Eu(CH3ON)2(HCO2)3 in C2; DFT-HSE06; calculated least direct gap: 3.16 eV
C9H6N2OS2 in P-1; DFT-HSE06; calculated least direct gap: 2.63 eV; calculated band gap with spin-orbit coupling: 2.55 eV